Na8Mn4O11 (space group P1) was studied in r²SCAN+U, where its mean Bader basin volume (Na) equals 7.9 Å³, its mean Bader basin volume (Mn) equals 8.8 Å³ and its mean Bader basin volume (O) equals 14.3 Å³.